First-principles data

Formula & Space group & Method & Remark & Energy relative to the composition-weighted average of Ge3Si3N8 and Zr3Si3N8 in their R-3m forms [meV per atom] \\
\hline
Zr2GeSi3N8 & C2/m & MACE-MPA-0 (machine-learned potential) & doubtful: the cell and its end members may not have kept one structure & 99.83 \\